| crystal | space group | case | method | distance between platinum and its closest atom in the bulk, charge 0 [Å] | Löwdin charge of Pt in the bulk, charge state 0 [e] | relaxation volume in the bulk, charge state 0 [Å3] |
|---|---|---|---|---|---|---|
| Si | Fd-3m | Pt_Si at the perfect screw dislocation, Burgers vector 1/2⟨110⟩, line along ⟨110⟩, core structure: glide set, reconstructed with a double period, one defect per 15.4 Å of line | r2SCAN meta-GGA | 2.33 | 0.39 | -2.2 |